monoclinic Fe₃NbLi₄O₁₂ in P2, neutral vacant iron site (VFe) (site 2 of 3), 40-atom cell by HISS (remark: not the ground state) -> computed energy separation between the highest filled and lowest empty states 0.813 eV, total magnetization of the cell 20 Bohr magnetons, maximum local spin moment 2.761 Bohr magnetons
chalcopyrite SnZnN₂ in I4̄2d, arsenic on the nitrogen site (AsN), 1 in 16 by PBEsol+D3 -> computed energy separation between the highest filled and lowest empty states 0.000 eV
monoclinic K₂HTiF₇ in P2₁/m, vanadium on the titanium site, 1 in 4 by r2SCAN meta-GGA -> computed energy separation between the highest filled and lowest empty states 0.970 eV
trigonal Zn₂Cd₂SSe₃ in P3m1, bismuth on the selenium site (BiSe) (next to 4 Zn), 1 in 12 by HSE06 hybrid DFT -> computed energy separation between the highest filled and lowest empty states 0.000 eV
rock-salt SnTe in Fm3̄m, lithium on the tin site (LiSn), 1 in 16 by GAM -> computed energy separation between the highest filled and lowest empty states 0.000 eV
C40 WSi₂, iridium on the tungsten site (IrW), 1 in 9 by DFT-LDA -> computed energy separation between the highest filled and lowest empty states 0.000 eV
monoclinic SnGe₆S₃Te₄ in Cm, neutral vacant germanium site (VGe) (3-fold site), 28-atom cell by GGA-PBEsol -> computed energy separation between the highest filled and lowest empty states 0.000 eV
monoclinic LiSeAsS in Cm, silicon on the arsenic site (SiAs), 12.5% Si by HSE06 hybrid DFT -> computed energy separation between the highest filled and lowest empty states 0.000 eV
triclinic HgCd₃SeTe₃ in P1, sulfur on the tellurium site (STe) (site 1 of 3), 1 in 12 by GGA-PBEsol -> computed energy separation between the highest filled and lowest empty states 0.056 eV
tetragonal HfO₂ in P4₂/nmc, rhenium on the hafnium site (ReHf), 1 in 16 by r2SCAN meta-GGA -> computed energy separation between the highest filled and lowest empty states 0.589 eV
RbSO4F in P-1, P substituting for S, 16.7% P by DD-r2SCANH -> computed energy separation between the highest filled and lowest empty states 5.256 eV, total magnetization of the cell 1 Bohr magnetons, maximum local spin moment 0.464 Bohr magnetons
rhombohedral HgCd₇S₇Se in R3m, neutral vacant sulfur site (VS) (site 1 of 7), 48-atom cell by DFT-LDA -> computed energy separation between the highest filled and lowest empty states 0.155 eV
laitakarite (Bi₄Se₃), indium on the bismuth site (InBi) (6-fold site), 1 in 16 by HSE06+D3(BJ) -> computed energy separation between the highest filled and lowest empty states 0.029 eV
Ge5C in P-3m1 by GGA-PBEsol -> computed energy separation between the highest filled and lowest empty states 0.000 eV
AlTi₄N₃ MAX phase, gold on the aluminum site (AuAl), 16.7% Au by HSE06 hybrid DFT -> computed energy separation between the highest filled and lowest empty states 0.000 eV
rhombohedral PbBa₂B₆O₁₂ in R3̄, neutral native lead interstitial (Pbᵢ), 42-atom cell by DFT-LDA -> computed energy separation between the highest filled and lowest empty states 0.813 eV